Simulation summary

| compound | system | theory | Bader charge of one N atom 0.0 Å from the defect center [e] | mean Bader charge per atom for 4 N atoms lying 1.5 Å from the defect center [e] | mean Bader charge per atom for 4 Si atoms lying 2.9 Å from the defect center [e] | mean Bader charge per atom for 4 Si atoms lying 3.0 Å from the defect center [e] | Bader charge of one N atom 3.1 Å from the defect center [e] | Bader charge of one N atom 3.3 Å from the defect center [e] |
|---|---|---|---|---|---|---|---|---|
| β-Si₃N₄ | N-on-Si antisite defect, charge state +1 | r2SCAN | 0.21 | -1.43 | 3.08 | 3.07 | -2.31 | -2.31 |